Simulation summary

Calculations on MoNi4Rh (#216) with r²SCAN yield an E_f of -0.05 eV atom⁻¹.
With r²SCAN, we obtain for Zr5TaGe4 (P4/m) a Ta-site Vzz of 0.39 ×10²¹ V/m², a (Vxx − Vyy)/Vzz at the Ta site of 0.00, an absolute value of eQV_zz/h at the tantalum nucleus of 29.8 MHz, a max. NQR freq. (Ta) of 6.38 MHz, a Ge-site Vzz of 7.23 ×10²¹ V/m² and a (Vxx − Vyy)/Vzz at the Ge site of 0.25.